Calculated properties

- monoclinic zirconium oxide, Li on the Zr site, charge -2, spin 1/2, about C1 symmetry, nucleus: Zr with 7 O at 2.05 to 2.25 Å, 2.23 Å from the atom with the most spin: DFT-HSE06 (remark: this charge is never the stable one) ⁹¹Zr quadrupole coupling constant C_Q -26.4 MHz, asymmetry parameter η 0.16, net spin within the atom's Voronoi cell -0.013 electrons, s-orbital spin population in the atom's PAW sphere -0.003 electrons, p-orbital spin population in the atom's PAW sphere -0.001 electrons, d-orbital spin population in the atom's PAW sphere -0.010 electrons
- ordered Hf0.5Zr0.5O2 [Pc], Sr on the Hf site, polar orthorhombic phase, Hf and Zr in alternate (001) planes, charge -1, spin 1/2, about C1 symmetry, nucleus: Zr with 7 O at 2.03 to 2.29 Å, 4.01 Å from the atom with the most spin: DD-PBE0 on HSE06 geometries (remark: this charge is never the stable one) ⁹¹Zr quadrupole coupling constant C_Q 23.8 MHz, net spin within the atom's Voronoi cell 0.009 electrons